Computed values

I4/mcm W2B(101) on R-3m Sb2Te3(0001) by r2SCAN+rVV10 => smallest cross-interface atomic separation 2.20 angstrom, interface dipole Δ -0.08 eV
Fe3Si on Si(110), with segregated Er by r2SCAN with HSE06 band edges (remark: this method failed its lab check; 4f levels left out) => n-SBH 0.29 eV, p-SBH 0.83 eV
Rh(111)/PtCoO2(11−20) by r2SCAN+rVV10 => work of separation 2.80 J/m^2, work of adhesion (lesser of the work of separation and twice the metal surface energy) 2.80 J/m^2, Young's contact angle 87 degrees, separation between the metal and substrate slabs 2.06 angstrom
Si0.09375Ge0.875Sn0.03125/Ge on Ge(001) by HSE06+SOC => CBO (Ge relative to Si0.09375Ge0.875Sn0.03125) 0.009 eV, VBO (Si0.09375Ge0.875Sn0.03125 relative to Ge) -0.025 eV, calculated energy gap of Si0.09375Ge0.875Sn0.03125 0.732 eV, calculated energy gap of Ge 0.716 eV
P-6m2 ZrTe(11-20) on Pnma SrIn2O4(100) by r2SCAN+rVV10 with HSE06 band edges (remark: this method failed a lab check: a barrier's change between two metals on one substrate) => n-SBH -0.11 eV, p-SBH 3.59 eV
P63/mmc NiAs(10-10) on P-4m2 AlInAs2(100) [zincblende (110)] by r2SCAN+rVV10 with HSE06 band edges (remark: this method failed a lab check: a barrier's change between two metals on one substrate) => n-SBH 0.64 eV, p-SBH 0.76 eV
film of cubic TiW(111) [bcc (111)] on trigonal CaZn2P2(0001) by r2SCAN+rVV10 => smallest cross-interface atomic separation 2.44 angstrom, interface dipole Δ -0.90 eV
rhombohedral RbLuSe2(11-20) grown on tetragonal TeO2(100) by r2SCAN+rVV10 with HSE06 band edges => VBO (RbLuSe2 relative to TeO2) 1.69 eV, CBO (RbLuSe2 relative to TeO2) 0.22 eV